Computed values

* FeV(PO4)2F2 in P-1: r²SCAN+U and HSE06 static ε_r 19.0
* Ba2LaNbO6 in C2/m: DFT-HSE06 high-frequency dielectric constant 4.23, refr. index 2.06, linear birefringence 0.016, electronic zero-frequency reflectivity R(0) 0.119, electronic dipole polarizability 20.0 Å³ per formula unit
* La3BO3N2 in Pnma, at 600 K: DFT-r2SCAN κ_lat (a axis) 1.6 W/(m·K), lattice contribution to the b-axis thermal conductivity 2.0 W/(m·K), κ_L along c 1.5 W/(m·K)
* Ga2Mg2S3Se2 in P-3m1, temperature: 600 K: r²SCAN+rVV10 lattice heat conductivity 3.6 W/(m·K), isotopically pure κ_ph 3.7 W/(m·K), lattice thermal conductivity at a grain size of 100 nm 2.8 W/(m·K), thermal diffusivity α (lattice only) 1.9 mm²/s, constant-volume heat capacity 1.90 MJ/(m³ K), heat-capacity-weighted phonon–phonon linewidth in per cent of frequency 4.2